Calculated properties

Task: estimate the hybrid DFT (HSE06) result for a Si dangling bond (backed by three O) with added H near the interface of SiO2 on Si(111) (4.8 Å deep in a-SiO$_{2}$, measured from interface 2) (remark: one site in one model; shallow levels aren't counted; a lower structure may be missing).
Answer: stable charge state throughout the Si band gap 0.00 e